Computed values

- InBiTa2O8 (space group P-1): HSE06 volume 12.7 Å³/atom
- LaYPdCu (space group Amm2, orthorhombic): MACE-MPA-0 (machine-learned potential) lowest optical phonon at the zone centre (negative if imaginary) 76.27 cm⁻¹